Calculated properties

A Zn atom (bonded to 4 O; 2.87 Å from the defect) at an O vacancy (charge +2; the missing O was bonded to 1 In and 3 Zn; nearest metals Zn at 2.5 Å, In at 2.8 Å, Zn at 2.9 Å, Zn at 3.0 Å and Zn at 3.1 Å) in non-crystalline In-Zn oxide of metal composition In:Zn = 1:2 was studied in HSE06 on r2SCAN geometries (remark: such values missed their lab check; a learned potential made the glass), where its C_Q (e²qQ/h) of ⁶⁷Zn equals 32.6 MHz.